Calculated properties

Crystal & Symmetry & Theory & PBEsol temperature derivative of pressure at constant volume and 300 K [MPa/K] \\
\hline
V4O7(OH) & Pm & PBEsol & 4.71 \\